Crystal, Space group, System, Method, Quadrupole coupling eQVzz/h of ⁹¹Zr [MHz], Net spin on the atom (in its Voronoi cell) [electrons]
monoclinic ZrO2, P21/c, "Ga on Zr's site next to N on O's site, charge +3, spin 1/2, on the O site with 3 Zr at a mean 2.09 Å, about C1 symmetry, nucleus: Zr with 6 O at 2.00 to 2.29 Å and 1 N at 2.79 Å, 2.79 Å from the atom with the most spin", DD-PBE0 on HSE06 geometries, 57.6, 0.016